DFT results

With HSE06, we obtain for BiInCs2Br6 in Fm-3m, No. 225 an electron band mass of 0.19 mₑ. Calculations on PtCdIn in P4/nmm with r²SCAN yield a ρ_calc of 10.73 g/cc, a nearest-neighbor distance averaged over all atoms of 2.755 Å, a unit cell dimension a of 4.511 Å, a c of 6.425 Å and a ⟨dNN⟩ (Cd site, 4-fold coordination) of 2.813 Å.